Simulation summary

rev-vdW-DF2 gives SiH2Cl2 adsorbed on bare TaC(100) (coverage 0.78 per nm², intact) (remark: at best metastable, as a reacted form is lower in r2SCAN+rVV10) a shortest Si-C bond length between adsorbate and surface of 1.82 Å.